DFT results

ωB97M-V/SMD//B3LYP-D4 run on the aqueous cleavage of the Si-O bond of Si(OH)3-OAl(OH)3⁻ (a cluster model of a silicate of Al) by H3PO4, 3 further explicit waters, etchant at 1 mol/L, associative path (remark: this method missed its lab check; includes the metal's uptake of water; the metal may hold too few waters; forms with a further bridge, which can be much lower, were left out) finished: electronic energy of the product complex relative to the isolated reactants = -85.8 kJ/mol
ωB97M-V/SMD//B3LYP-D4 run on cleavage of the Si–H bond in SiH2(SiH3)-H (Si cluster model) by aqueous OH⁻, 3 further explicit waters, etchant at 1 mol/L, associative path (remark: this method missed its lab check) finished: electronic energy of the product complex relative to the isolated reactants = -91.4 kJ/mol